compound	space group	case	theory	remark	result
0.25 ML O(fcc)/Ir(111)-(2×2)	-	C atom (bonded to H, 2 C and Ir, and to Ir of the surface) of intact adsorbed (1,5-cyclooctadiene)(ethylcyclopentadienyl)iridium, adsorption density 0.98 nm⁻²	r²SCAN ΔSCF on r²SCAN+rVV10 geometries	not checked against measurements	core-level C 1s binding-energy shift (relative to C bonded to H, 2 C and Ir in gaseous Ir(EtCp)(cod), 1.43, 1.43 and 2.24 Å from its heavy neighbours, after adding the adsorbate-free surface's work function) 0.57 eV; initial-state part of the C 1s shift (relative to C bonded to H, 2 C and Ir in gaseous Ir(EtCp)(cod), 1.43, 1.43 and 2.24 Å from its heavy neighbours, after adding the adsorbate-free surface's work function) 2.50 eV; final-state (screening) part of the C 1s shift (relative to C bonded to H, 2 C and Ir in gaseous Ir(EtCp)(cod), 1.43, 1.43 and 2.24 Å from its heavy neighbours, after adding the adsorbate-free surface's work function) -1.93 eV
the reaction H2* → 2 H* on Al-terminated Al3Ti(110) precovered with 21.4 H per nm²	-	1.4 nm² cell	harmonic transition-state theory on optB88-vdW//rev-vdW-DF2	the same calculation in rev-vdW-DF2 missed its lab check on clean surfaces' barriers; the surface itself rearranges; the barrier may be too high, as the path starts above the reactants' lowest state; the layer rearranges into a higher form than its reference, and a lower one may exist; DFT didn't follow the whole path	log10 kb (s⁻¹ per site, unit coverages) at 300 °C 0.9
m-hafnium dioxide	-	H interstitial defect neighboring a Sn dopant on a Hf site, total magnetic moment 1 μB for q = -2 and 0 μB for q = -3	DD-r²SCAN	one charge is never the lowest (negative U); the pair isn't bound at some charges; such values missed their lab check	relaxation energy in charge state -2, from the equilibrium geometry of charge state -3 1.28 eV; Huang–Rhys factor in charge state -2, starting from the geometry of charge state -3 35; effective phonon energy at charge -2, -2/-3 configuration coordinate 32 meV; relaxation energy in charge state -3, from the equilibrium geometry of charge state -2 1.26 eV; Huang–Rhys factor in charge state -3, starting from the geometry of charge state -2 36; effective phonon energy at charge -3, -2/-3 configuration coordinate 30 meV
monoclinic indium gallium zinc oxide	P2/m, no. 10	Sn dopant on an In site neighboring a Li dopant on a Zn site, with an ordered cation distribution, In sublattice site surrounded by 6 O at 2.19 Å on average, net spin moment 2 μB when the charge is +2 and 1 μB when it is +1	HSE06 hybrid DFT	the pair isn't bound at some charges; one charge would lose its carrier to a band; from an extrapolated curve; such barriers missed their lab check, and real ones can be far lower	height of the crossing point above the initial-state minimum in the configuration coordinate diagram, electron capture at q = +2 0.69 eV; Marcus electron-capture barrier, q = +2 0.99 eV; classical barrier for hole capture at charge state +1 (configuration-coordinate diagram) 0.27 eV; Marcus activation energy for hole capture by the defect in charge state +1 0.28 eV